Computed values

At the r²SCAN+rVV10 level, the band of the rock of BH2 bonded to Ge and Si (mixed with the bend of SiH bonded to three Si; one mode per cell) at the reacting site after the step BH3(g) + H* → BH2* + H2(g) (at a surface Ge atom next to Si) on hydrogen-terminated Si(001) 2×1 surface (in-plane cell area of 2.4 nm²) (remark: the product may have lower forms) shows a share of the named motion in the band of 70 %. According to r²SCAN+rVV10, the band of the umbrella of CH3 bonded to O (mixed with the scissor of CH2 bonded to two C; 3 modes per cell) at the reacting site after the step O-H* + Si(nPr)(OMe)3 → O-Si(nPr)(OMe)2* + MeOH on amorphous SiO2 with 4.1 OH per nm² (1.5 nm² cell) (remark: one small patch, and a learned potential made the glass; the product may have lower forms) has a share of the named motion in the band of 60 %. At the r²SCAN+rVV10 level, the band of the skeletal bend at Hf bonded to five O (mixed with the Hf-O stretch of O bonded to two Hf; skeletal bend at Hf bonded to seven O; the higher in wavenumber of 2 such; one mode per cell) at the reacting site after the step O-H* + Hf(OMe)4 → O-Hf(OMe)3* + MeOH on hydroxylated m-HfO2(-111) with 2.3 terminal and 2.3 bridging OH groups per nm² (in-plane cell area of 1.3 nm²) (remark: the product may have lower forms) shows a share of the named motion in the band of 35 %. According to r²SCAN+rVV10, the band of the bend of OH bonded to two Al and Hf (mixed with the skeletal bend at CH bonded to two C; the 3rd highest in wavenumber of 3 such; 3 modes per cell) at the reacting site after the step O-H* + Hf(MeCp)2Me(OMe) → O-Hf(MeCp)2(OMe)* + CH4 on hydroxylated α-Al2O3(0001) (15.3 bridging OH/nm²) (in-plane cell area of 1.4 nm²) (remark: the product may have lower forms) has a share of the named motion in the band of 54 %.